formula	case	method	remark	result
bare AlN(10-10)	Cl atom (in Cl4Ta; bonded to Ta, and to Al of the surface; one of 3 alike) of reacted TaCl5 (split into Cl4Ta (on Al and N) and Cl (on Al)), coverage 1.08 per nm²	PBEsol ΔSCF on r2SCAN+rVV10 geometries	not checked against measurements; other products may be lower	Cl 2p3/2 binding energy shift with respect to the mean Cl bonded to Ta in the free TaCl5 molecule (5 atoms) -1.36 eV
a-InGaO (In:Ga = 2:1)	O atom (bonded to 3 In and 1 Ga; 2.68 Å from the defect) at interstitial H (charge -1; as H on metal; nearest metals In at 1.8 Å, In at 1.8 Å, Ga at 3.0 Å, Ga at 3.1 Å and In at 3.3 Å)	LAK on r2SCAN geometries	such values missed their lab check; a learned potential made the glass; usually not the lowest form at this charge	¹⁷O quadrupole coupling C_Q (eQV_zz/h) -2.32 MHz
bare β-Ga2O3(010)	band of the C-H stretch of CH3 bonded to Si (mixed with the antisymmetric C-H stretch of CH3 bonded to N; one mode per cell) at the reacting site after the step SiMe3(NMe2) → SiMe3* + NMe2*, 1.4 nm² cell	PBEsol	not checked against measurements; the product may have lower forms; rough, from few k-points	IR band intensity per simulation cell (sum over both field directions parallel to the surface) 22 km/mol
pristine RuO2(110)	ordered monolayer of the thiol C8H18S (R-SH → RS* + H*, R = octyl, H* on a surface anion), 2.55 × 10¹⁴ molecules/cm², 1 per cell	BEEF-vdW on rev-vdW-DF2 geometries	this kind of calculation missed its lab check; r2SCAN+rVV10's magnetism here may be an artefact; such changes were mostly too negative; without spin, though the layer may be magnetic	change in work function after coating (Δφ) -0.75 eV